First-principles data

monoclinic UI2O8 in P2_1/c, Cl atom occupying an O lattice site (Cl_O) (site 2 of 4), 1 of 32 replaced
functional: DFT (PBEsol)
total magnetic moment per cell: 1 μB
maximum atom-resolved spin moment: 0.644 μB

ZrGa2-type TiAl2, Mn atom occupying an Al lattice site (Mn_Al) (site 1 of 3), 1 of 24 replaced
functional: r2SCAN+rVV10
remark: doubtful
total magnetic moment per cell: 2.888 μB

pyrite-type PbO2, Zn atom occupying a Pb lattice site (Zn_Pb), 12.5% Zn doping
functional: DFT (r2SCAN)
total magnetic moment per cell: 2.074 μB
maximum atom-resolved spin moment: 0.267 μB

Ag6SiSO8 in I41/amd, Hf substituting for Ag (4-fold site), 1 in 12
functional: DFT (r2SCAN)
remark: doubtful
total magnetic moment per cell: 0.333 μB
maximum atom-resolved spin moment: 0.021 μB

wolframite-type InVO4 in P2/c, Fe atom occupying an In lattice site (Fe_In), 1 of 4 replaced
functional: TM
total magnetic moment per cell: 5 μB
maximum atom-resolved spin moment: 3.932 μB

cubic Np4SO3 in Pm-3m, Se atom occupying a S lattice site (Se_S), 1 of 4 replaced
functional: PBEsol+U
total magnetic moment per cell: 66.26 μB
maximum atom-resolved spin moment: 3.536 μB

RbC2N2I3 in Pmmn, neutral N vacancy, 32-atom cell
functional: DFT (r2SCAN)
total magnetic moment per cell: 1 μB

tetragonal AgAlTe2 in I-42d, Ru atom occupying an Ag lattice site (Ru_Ag), 10% Ru doping
functional: DFT (PBEsol)
total magnetic moment per cell: 3 μB
maximum atom-resolved spin moment: 1.693 μB

monoclinic Ca2SnGeTe4 in P2/m, Sb atom occupying a Sn lattice site (Sb_Sn), 1 of 4 replaced
functional: DFT (r2SCAN)
total magnetic moment per cell: 1 μB
maximum atom-resolved spin moment: 0.434 μB

cubic double perovskite Sr2AlNbO6, Mo atom occupying a Nb lattice site (Mo_Nb), 1 of 4 replaced
functional: DFT (r2SCAN)
total magnetic moment per cell: 1 μB
maximum atom-resolved spin moment: 0.613 μB

orthorhombic Mg5ZnN4 in Pmmn, C atom occupying a N lattice site (C_N) (6-fold site), 1 of 16 replaced
functional: r2SCAN+D3(BJ)
total magnetic moment per cell: 1 μB
maximum atom-resolved spin moment: 0.474 μB

monoclinic In2AlP2Sb in Cm, Sn atom occupying a Sb lattice site (Sn_Sb), 1 of 5 replaced
functional: optB88-vdW
remark: doubtful
total magnetic moment per cell: 0.000 μB
maximum atom-resolved spin moment: 0.000 μB